HSE06 predicts that the sodium lithium copper arsenide Na3LiCu2As2 (space group Pm) has a computed band-gap energy of 1.06 eV.
HSE06 gives a Hf_Nb center in NbMo4 intermetallic (space group I4/m) (1/5 substitution) (remark: doubtful: it includes the strain energy of another functional's geometry) an energy of substitution of 0.28 eV.
HSE06 predicts that the strontium nickel tantalum oxide Sr2NiTaO6 (space group I4/m) has a DOS within ~0.4 eV of E_F of 0.003 states/eV per atom and a largest atomic spin magnetic moment of 0.918 Bohr magnetons.
PBEsol+DMFT gives BaNiAuP (space group P4/nmm) a computed band-gap energy of 0.00 eV.
PBEsol gives the (110) surface of VCrRuGa (space group F-43m) (4.2 Å film) (remark: doubtful) a DOS within ~0.2 eV of E_F of 0.793 states/eV per atom, a spin polarization ratio near the Fermi energy of -13.65 % and a largest atomic spin magnetic moment of 2.553 Bohr magnetons.
HSE06 gives an Al_Cd center (site 1 of 3) in cadmium mercury zinc sulfide Cd3HgZn2S6 (space group P3m1) (1/12 substitution) a computed widest band gap in the vicinity of the Fermi level of 1.451 eV and a computed HOMO-LUMO gap of 0.000 eV.
BEEF-vdW predicts that a (110) slab of TiV2 intermetallic (space group I4/mmm) (6.4 Å thick) (remark: doubtful: it includes the strain energy of another functional's geometry) has a surface energy γ of 2.27 J/m².
HSE06 predicts that V2Ir3Zn (space group P4/mmm) has a DOS within ~0.2 eV of E_F of 0.680 states/eV per atom.